C4Cl4S3 (P-1, triclinic)
functional: rVV10
CBM effective mass: 1.84 m_0

Ba2Al2O5 (P4/mmm, tetragonal)
functional: DFT-LDA
CBM effective mass: 0.62 m_0

double perovskite Ca3WO6, under uniaxial strain of +1.2% in the [100] direction
functional: MS2
CBM effective mass: 1.13 m_0

wurtzite ZnTe
functional: TASK
CBM effective mass: 0.15 m_0
observed: ZnTe (phase not stated): electron mass 0.124 m_e (1.5 K, polaron mass)

Ag4SiCS6 (Pm, monoclinic)
functional: DFT (PBEsol)
remark: doubtful: the gap is so narrow that the bands may be inverted
CBM effective mass: 0.45 m_0

Al3VO7 (R3m, rhombohedral)
functional: DFT (PBEsol)
remark: doubtful
CBM effective mass: 5.36 m_0

CsYS2 (R-3m, rhombohedral)
functional: WC
CBM effective mass: 0.47 m_0

Ca2PdH4 (I4/mmm, tetragonal)
functional: DFT (PBEsol)
CBM effective mass: 0.20 m_0

C3H6N6O5 (P2_1/c, monoclinic), under 3 GPa pressure
functional: rVV10
remark: doubtful
CBM effective mass: 5.64 m_0

NaPb2GaO4 (I-42m, tetragonal)
functional: r2SCAN meta-GGA
CBM effective mass: 0.55 m_0

GeC (P3m1, trigonal), under 2 GPa pressure
functional: HISS
CBM effective mass: 0.46 m_0

Sc2S3 (Fddd, orthorhombic), ε_biax = +2.4% in the (001) plane, all other strains zero
functional: r2SCAN+D3(BJ)
remark: doubtful
CBM effective mass: 0.52 m_0